Calculated properties

Formula  Space group  Theory  Result
C6H7N3  P2_1/c  r2SCAN+rVV10  hole mass (along b) 2.1 m_e; hole mass (at 8° from the normal to the ab plane) 4.4 m_e; hole mass (at 8° from a) 20 m_e
Ta2Mn3Os  R-3m  r2SCAN  states at the Fermi level 0.83 per eV per atom
CsKAuH3  P63/mmc  HSE06  theoretical least direct gap 3.50 eV; theoretical band gap with spin-orbit coupling 3.16 eV; theoretical least direct gap with spin-orbit coupling 3.42 eV
KDP (KH2PO4)  I-42d  r2SCAN  field gradient Vzz (K) -1.09 ×10²¹ V/m²; field gradient's asymmetry (K) 0.00; quadrupole coupling size (K) 1.59 MHz; highest NQR line (K) 0.793 MHz; field gradient Vzz (H) 0.48 ×10²¹ V/m²; field gradient's asymmetry (H) 0.15